Calculated properties

crystal  symmetry  theory  remark  result
SrLaFeRuO6  Pc, no. 7  r²SCAN+U  -  formation enthalpy -2.49 eV/atom
Ti3Se2S4  P3m1, no. 156  r²SCAN+rVV10  -  average net Bader charge per Ti atom 1.80 e; average net Bader charge per Se atom -0.80 e; average net Bader charge per S atom -0.95 e
TiCuAg  P4/nmm  DFT-r2SCAN  -  number of 3d electrons per titanium atom in filled states 3.0; mean energy of the filled titanium 3d states measured from the Fermi level -1.55 eV; number of 3d electrons per copper atom in filled states 9.7; mean energy of the filled copper 3d states measured from the Fermi level -3.19 eV; number of 4d electrons per silver atom in filled states 9.9; mean energy of the filled silver 4d states measured from the Fermi level -4.88 eV
Ca2Rh5ZnB2  P4/mbm  DFT-r2SCAN  -  L* (CIELAB colour) 75; colour parameter a* 1; b* 6; chroma (C*_ab) 6
LiPb2NpTe4  P2/m, no. 10  r²SCAN+rVV10  -  effective density of states at the valence band edge at 300 K 1.4e+19 per cm³; energy offset ΔE to the next same-spin valence band 0.00 eV; energy distance to the opposite-spin VBM 0.23 eV
Ba3LaInS6  R-3c, no. 167  DFT-HSE06  -  calculated energy band gap 3.33 eV
Ba2Pt6ZnB  R-3m, no. 166  DFT-r2SCAN  -  Bader volume averaged over Ba sites 23.4 Å^3; Bader volume averaged over Pt sites 21.4 Å^3; Bader volume averaged over Zn sites 13.6 Å^3; Bader volume averaged over B sites 6.1 Å^3
ErNiGa2  Cmcm, no. 63  DFT-r2SCAN  -  number of 5d electrons per erbium atom in filled states 2.2; mean energy of the filled erbium 5d states measured from the Fermi level -2.62 eV; number of 3d electrons per nickel atom in filled states 8.8; mean energy of the filled nickel 3d states measured from the Fermi level -2.00 eV; number of 4s electrons per gallium atom in filled states 1.1; mean energy of the filled gallium 4s states measured from the Fermi level -6.72 eV
La3Ga2Si  Pnma, no. 62  DFT-r2SCAN  -  distance between the nearest gallium and silicon atoms 2.55 Å; distance between the nearest lanthanum and silicon atoms 3.10 Å; distance between the nearest lanthanum and gallium atoms 3.17 Å
La21Mn8C12Bi7  Fm-3m  DFT-r2SCAN  metallic, and in good metals electrons carry most of the heat  ratio of bulk modulus to shear modulus 1.40; longitudinal sound velocity 3.91 km s⁻¹; transverse speed of sound 2.36 km s⁻¹; average sound velocity 2.61 km s⁻¹; θ_D 268 K; amorphous limit of the lattice thermal conductivity 0.57 W/m-K
ordered W0.375Mo0.625  Cmmm, no. 65  DFT-r2SCAN  -  volume per atom 15.7 Å^3/atom
Ti12GaAl3  Pmmm  DFT-r2SCAN  -  Bader volume averaged over Ti sites 14.4 Å^3; Bader volume averaged over Ga sites 23.7 Å^3; Bader volume averaged over Al sites 23.2 Å^3
Ca5In2Si2  Cmce, no. 64  DFT-r2SCAN  -  nearest-neighbour Si–Si distance 2.40 Å; distance between the nearest calcium and silicon atoms 3.08 Å; distance between the nearest calcium and indium atoms 3.29 Å
ZrRhAu2  P4/nmm, no. 129  DFT-r2SCAN  -  density of electronic states at ε_F 0.54 per eV per atom
Y4Fe4Ga  C2/m  DFT-r2SCAN  -  number of 4p electrons per gallium atom in filled states 2.7; mean energy of the filled gallium 4p states measured from the Fermi level -2.35 eV
Sc3Ni3Al  Cmcm, no. 63  DFT-r2SCAN  -  hyperbolic spectral bandwidth Δ(ħω) 0.00 eV; average imaginary part of the interband relative permittivity (800–2500 nm) 44
LiYAs2O7  C2  DFT-r2SCAN  -  energy separation between the two highest valence bands 0.13 eV
YP5O14  P1  DFT-r2SCAN  -  conduction-band density-of-states effective mass 0.55 m₀; CB effective density of states at 300 K 1e+19 per cm³; energy separation to the next conduction band 0.55 eV; effective mass (holes) 30 m₀; m*_DOS,h 13 m₀; effective density of states at the valence band edge at 300 K 1.1e+21 per cm³
Y12Fe6Ga  Im-3, no. 204  DFT-r2SCAN  -  nearest-neighbour Fe–Fe distance 2.19 Å; distance between the nearest yttrium and iron atoms 2.78 Å; distance between the nearest yttrium and gallium atoms 3.44 Å
Au2Sb3Xe2F19  P-1  r²SCAN+rVV10  -  effective mass of electrons at an angle of 4° to [101] 7.9 m₀; effective mass of electrons at an angle of 22° to [011] 47 m₀
ordered Zr0.5Ti0.5S3  Pm, no. 6  r²SCAN+rVV10  -  number of 4d electrons per zirconium atom in filled states 2.8; number of 3d electrons per titanium atom in filled states 2.7; centroid of the occupied Ti 3d PDOS (E_VBM = 0) -2.43 eV; number of 3p electrons per sulfur atom in filled states 4.4; centroid of the occupied S 3p PDOS (E_VBM = 0) -3.08 eV
BiRhTeO6  P-31c  DFT-r2SCAN  -  shear modulus μ 66.3 GPa; Young's modulus E 174 GPa; Poisson's ratio 0.31; density 7.52 g/cm3; modulus of hydrostatic compression 147 GPa; universal anisotropy index (5G_V/G_R + K_V/K_R − 6) 0.45
NaClF4  I-4m2  DFT-r2SCAN  -  volume per atom 14.9 Å^3/atom
TaRh2Zn  I4/mmm, no. 139  DFT-r2SCAN  metallic, and in good metals electrons carry most of the heat  electron thermal conductivity k_e at 300 K (WF law) 55 W/m-K; ratio of bulk modulus to shear modulus 2.53; longitudinal sound velocity 5.30 km s⁻¹; transverse speed of sound 2.70 km s⁻¹; average sound velocity 3.02 km s⁻¹; θ_D 369 K; amorphous limit of the lattice thermal conductivity 1.0 W/m-K
Rh2PdIn3  P4/mmm, no. 123  DFT-r2SCAN  -  absorption cross section per particle volume (C_abs/V) for a small sphere immersed in water, 400 to 700 nm 23 μm²/μm³; absorption cross section per particle volume (C_abs/V) for a small sphere immersed in water, 700 to 1350 nm 7.3 μm²/μm³
Y2RuPtC  P4/mmm  DFT-r2SCAN  -  EFG V_zz (C) -3.54 ×10²¹ V/m²; C quadrupolar asymmetry parameter η_Q 0.00
Bi2CuSbS5  Cmc21, no. 36  r²SCAN+SOC  -  r2SCAN E_g w/ SOC 0.38 eV
K3Tl3PtO8  R-3m, no. 166  r²SCAN+SOC  -  valence-band spin splitting 0.00 meV; linear spin-splitting coefficient for holes 0.00 eV Å; conduction-band spin splitting 0.00 meV; conduction band spin splitting parameter α_c 0.00 eV Å
BaRhBiAs  P4/nmm  r²SCAN+rVV10  -  interband part of Im ε(ω) at a photon energy of 0.5 eV 36; interband part of Im ε(ω) at a photon energy of 0.75 eV 24; interband part of Im ε(ω) at a photon energy of 1 eV 8.1; interband part of Im ε(ω) at a photon energy of 1.25 eV 5.2; interband part of Im ε(ω) at a photon energy of 1.5 eV 4.6; interband part of Im ε(ω) at a photon energy of 2 eV 8.2
ordered CuGa0.5Al0.5O5As  P21, no. 4  r²SCAN+U  -  number of 3p electrons per aluminum atom in filled states 0.7; centroid of the occupied Al 3p PDOS (E_VBM = 0) -3.52 eV; number of 4s electrons per arsenic atom in filled states 0.5; centroid of the occupied As 4s PDOS (E_VBM = 0) -8.82 eV; number of 4p electrons per arsenic atom in filled states 1.2; centroid of the occupied As 4p PDOS (E_VBM = 0) -4.92 eV
SnP2  Pa-3  DFT-r2SCAN  -  density of states at the Fermi energy including spin-orbit interaction 0.19 per eV per atom
NiPdAs  Pnma, no. 62  DFT-r2SCAN  -  number of 3d electrons per nickel atom in filled states 8.8; mean energy of the filled nickel 3d states measured from the Fermi level -2.13 eV; number of 4d electrons per palladium atom in filled states 9.2; mean energy of the filled palladium 4d states measured from the Fermi level -3.08 eV; number of 4s electrons per arsenic atom in filled states 1.7; mean energy of the filled arsenic 4s states measured from the Fermi level -11.98 eV